Simulation summary

compound	case	theory	remark	ΔE, separated reactants → adsorbed products [eV]	net reaction energy with reactants and products at infinite separation [eV]
amorphous SiO2 surface bearing 4.1 OH groups per nm²	reaction O-H* + MoCp2H2 → O-MoH(C5H5)2* + H2 (MoCp2H2 = bis(cyclopentadienyl)dihydridomolybdenum) at a full inhibitor layer of (dimethylamino)trimethylsilane (bound by SiMe3(NMe2) + H* → SiC3H9* + C2H7N; 2.8 per nm²), A = 1.45 nm² per cell	HSE06-D3(BJ)//r2SCAN+rVV10	not checked against measurements; one patch of a glass that a learned potential made; the slab has a lower form	1.90	1.74